Computed values

When P₃Pd in Im-3 (r2SCAN structure) is calculated with LAK, the resistivity–mean free path product, constant-λ approximation is 25.9 ×10⁻¹⁶ Ω m². We ran r²SCAN + SOC on As₂CoZr₆ in P-62m (r2SCAN structure) and found that its ρλ along the a axis at constant λ is 34.5 ×10⁻¹⁶ Ω m², its resistivity–mean free path product for transport along c, constant-λ approximation is 7.42 ×10⁻¹⁶ Ω m² and its ρ×λ figure of merit (constant mean free path, from the isotropic average of the conductivity tensor) is 15.6 ×10⁻¹⁶ Ω m². When L12 LaSn3 in Pm-3m (r2SCAN structure) is calculated with PBEsol, the resistivity–mean free path product, constant-λ approximation is 9.67 ×10⁻¹⁶ Ω m². We ran r2SCAN on LaZn₄ in Cmcm (r2SCAN structure, axes c < a < b) and found that its ρλ along the a axis at constant λ is 19.5 ×10⁻¹⁶ Ω m², its ρ₀λ product along b (constant mean free path approximation) is 19.0 ×10⁻¹⁶ Ω m², its resistivity–mean free path product for transport along c, constant-λ approximation is 14.0 ×10⁻¹⁶ Ω m² and its ρ×λ figure of merit (constant mean free path, from the isotropic average of the conductivity tensor) is 17.1 ×10⁻¹⁶ Ω m². We ran PBEsol on AlNTi₂ MAX phase (r2SCAN structure) and found that its ρλ along the a axis at constant λ is 14.4 ×10⁻¹⁶ Ω m², its resistivity–mean free path product for transport along c, constant-λ approximation is 14.3 ×10⁻¹⁶ Ω m² and its ρ×λ figure of merit (constant mean free path, from the isotropic average of the conductivity tensor) is 14.4 ×10⁻¹⁶ Ω m². When B₂Ni₂Y in C2/c (r2SCAN structure, axes b < c < a) is calculated with r2SCAN, the ρ×λ figure of merit (constant mean free path, from the isotropic average of the conductivity tensor) is 15.7 ×10⁻¹⁶ Ω m². When AlC₂Ti₃ MAX phase is calculated with r2SCAN (remark: not checked against measurements), the ρλ along the a axis at constant λ is 14.9 ×10⁻¹⁶ Ω m², the resistivity–mean free path product for transport along c, constant-λ approximation is 65.1 ×10⁻¹⁶ Ω m² and the product of bulk resistivity and electron mean free path, averaged over current directions, with constant mean free path is 20.1 ×10⁻¹⁶ Ω m². We ran LAK on CuGe₆Y₂ in Amm2 (r2SCAN structure, axes b < a < c) and found that its ρλ along the a axis at constant λ is 23.1 ×10⁻¹⁶ Ω m², its ρ₀λ product along b (constant mean free path approximation) is 21.3 ×10⁻¹⁶ Ω m², its resistivity–mean free path product for transport along c, constant-λ approximation is 37.8 ×10⁻¹⁶ Ω m² and its ρ×λ figure of merit (constant mean free path, from the isotropic average of the conductivity tensor) is 25.7 ×10⁻¹⁶ Ω m². When Li₈Pb₃ in R-3m (r2SCAN structure) is calculated with HSE06, the ρλ along the a axis at constant λ is 20.1 ×10⁻¹⁶ Ω m², the resistivity–mean free path product for transport along c, constant-λ approximation is 49.1 ×10⁻¹⁶ Ω m² and the ρ×λ figure of merit (constant mean free path, from the isotropic average of the conductivity tensor) is 25.0 ×10⁻¹⁶ Ω m². We ran LAK on Pt₂Sn₃ in P6₃/mmc (r2SCAN structure) and found that its ρλ along the a axis at constant λ is 12.4 ×10⁻¹⁶ Ω m², its resistivity–mean free path product for transport along c, constant-λ approximation is 29.7 ×10⁻¹⁶ Ω m² and its ρ×λ figure of merit (constant mean free path, from the isotropic average of the conductivity tensor) is 15.4 ×10⁻¹⁶ Ω m². We ran PBEsol on ScPdSn in P-62c (r2SCAN structure) and found that its ρλ along the a axis at constant λ is 74.1 ×10⁻¹⁶ Ω m², its resistivity–mean free path product for transport along c, constant-λ approximation is 20.7 ×10⁻¹⁶ Ω m² and its ρ×λ figure of merit (constant mean free path, from the isotropic average of the conductivity tensor) is 39.9 ×10⁻¹⁶ Ω m². We ran LAK on BiZr in Cmcm (r2SCAN structure, axes a < b < c) and found that its ρλ along the a axis at constant λ is 30.4 ×10⁻¹⁶ Ω m², its ρ₀λ product along b (constant mean free path approximation) is 39.8 ×10⁻¹⁶ Ω m², its resistivity–mean free path product for transport along c, constant-λ approximation is 24.9 ×10⁻¹⁶ Ω m² and its ρ×λ figure of merit (constant mean free path, from the isotropic average of the conductivity tensor) is 30.6 ×10⁻¹⁶ Ω m².